DFT results

DFT (r2SCAN) run on Y5Ru4In (P4/mmm) finished: avg. Bader vol. (Y) = 15.1 Å³, avg. Bader vol. (Ru) = 25.7 Å³, avg. Bader vol. (In) = 31.8 Å³
DFT (r2SCAN) run on Sc3Os2Al (P4/mmm) finished: Sc 3d projected DOS at the Fermi level (states/eV per Sc atom) = 0.44, Os 5d projected DOS at the Fermi level (states/eV per Os atom) = 0.23, Al 3p projected DOS at the Fermi level (states/eV per Al atom) = 0.32
DFT (r2SCAN) run on monoclinic Rh6SiB3 (#11) finished: density of states at the Fermi level = 0.57 per eV per atom
DFT (r2SCAN) run on orthorhombic Y2NiSi3 (#69) finished: interband contribution to ε2 at 0.5 eV = 31, interband contribution to ε2 at 0.75 eV = 21, interband contribution to ε2 at 1 eV = 13, interband contribution to ε2 at 1.25 eV = 14, interband contribution to ε2 at 1.5 eV = 16, interband contribution to ε2 at 2 eV = 18
DFT (r2SCAN) run on Ag2Ga3Al4 (C2/m) finished: real part of the dielectric constant at a wavelength of 633 nm = -35, imaginary relative permittivity (2nk) at 633 nm = 26
DFT (r2SCAN) run on orthorhombic Sc2Mg3In (#69) finished: nearest-neighbour Mg–In distance = 2.84 Å, nearest-neighbour Mg–Mg distance = 2.84 Å, nearest-neighbour Sc–Sc distance = 3.20 Å
r²SCAN+rVV10 run on rhombohedral CaAgSeBr (#166) finished: energy above the ground-state hull = 20 meV/atom, cohesive energy = 3.86 eV per atom, D_calc = 4.84 g/cm^3
DFT (r2SCAN) run on orthorhombic BaSiN2 (#64) finished: bulk modulus = 103 GPa
hybrid DFT (HSE06) run on orthorhombic Fr2AgF4 (#64) finished: calculated Eg = 2.51 eV
r²SCAN + SOC run on tetragonal TiFe5Al4 (#123) finished: MAE per unit volume = 0.85 MJ/m³, magnetic anisotropy energy (MAE) = 0.22 meV per magnetic atom
DFT (r2SCAN) run on Zr3Cu4Zn2 (P-3m1) finished: interband contribution to ε2 at 0.5 eV = 55, interband contribution to ε2 at 0.75 eV = 48, interband contribution to ε2 at 1 eV = 40, interband contribution to ε2 at 1.25 eV = 39, interband contribution to ε2 at 1.5 eV = 25, interband contribution to ε2 at 2 eV = 15
r²SCAN+rVV10 run on hexagonal Ca6RhBi2 (#189) finished: nearest-neighbour Ca–Rh distance = 3.01 Å, nearest-neighbour Ca–Bi distance = 3.24 Å